With DFT (PBE), we obtain for the neutral oxygen vacancy (site 5 of 5) in Y2GeSiO7 (space group Cm) (33-atom supercell) a mean outward relaxation of the nearest neighbours around the defect of -0.179 Å and a largest atomic shift in the host crystal of 0.182 Å.